Crystal & Case & Functional & Remark & Electronic reaction energy [eV] & Reaction free energy with each gas at 1 bar (200 °C) [eV] & Reaction free energy with each gas at 1 bar (300 °C) [eV] & Reaction free energy with each gas at 1 bar (400 °C) [eV] \\
\hline
reaction MoHCp(CO)3(g) → Mo(s) + 5/2 C2H2(g) + 3 CO(g) + 1/2 H2(g) & - & optB88-vdW//rev-vdW-DF2 & this method missed its lab check, putting depositions too far uphill & 7.92 & 3.86 & 3.10 & 2.34 \\
reaction 5 Ta((CH3)3CN)(N(CH3)2)3(g) + 29/2 Si2Cl6(g) → Ta5Si3(s) + 5 CH3C(CH2)CH3(g) + 10 CH3NCH2(g) + 26 SiCl2(g) + 10 HCN(g) + 35 HCl(g) & - & r2SCAN+rVV10//rev-vdW-DF2 & this method missed its lab check, putting depositions too far uphill & 112.46 & 55.85 & 45.56 & 35.30 \\
reaction Rh(acac)3(g) + Al(CH3CH(CH2)CH3)3(g) → RhAl(s) + 3 CH2CCH2(g) + 6 C2H4(g) + 6 CO(g) + 6 H2(g) & acac: acetylacetonate & rev-vdW-DF2 & this method missed its lab check, putting depositions too far uphill & 18.09 & 1.98 & -0.87 & -3.70 \\
reaction Rh(acac)(cod)(g) + 25/2 H2(g) → Rh(s) + 2 CO(g) + 11 CH4(g) & acac: acetylacetonate, cod: 1,5-cyclooctadiene & RPBE//rev-vdW-DF2 & this method missed its lab check, putting depositions too far uphill & -10.23 & -9.70 & -9.90 & -10.05 \\